DFT results

With DFT-r2SCAN, we obtain for monoclinic Ca-Pd-Al compound CaPdAl₁₁ (space group C2/m) an interband ε2 (3 eV) of 12 and an interband ε2 (5 eV) of 3.7.
Calculations on ScNi2Ge (space group P63/mmc) with DFT-r2SCAN yield an interband ε2 (0.5 eV) of 29, an interband ε2 (0.75 eV) of 27, an interband ε2 (1 eV) of 33, an interband ε2 (1.25 eV) of 24, an interband ε2 (1.5 eV) of 19 and an interband ε2 (2 eV) of 11.
Calculations on Ag3Au3In2 (space group Pmmm) with DFT-r2SCAN yield an interband ε2 (3 eV) of 4.5 and an interband ε2 (5 eV) of 3.9.
Calculations on orthorhombic Zr-Pt-Al compound ZrPtAl (space group Pnma) with DFT-r2SCAN yield an interband ε2 (3 eV) of 12 and an interband ε2 (5 eV) of 10.